Computed values

When wurtzite AlN with Si on 6.25% of the cation sites and compensating vacancies on 2.08% of the cation sites ((0001) film at +2% biaxial strain, one quasi-random Al44Si3N48 cell) is calculated with GGA-PBEsol (remark: not checked against measurements), the static k value perpendicular to the c-axis at fixed strain is 8.81 and the static dielectric tensor component ε_33 at fixed strain is 10.51.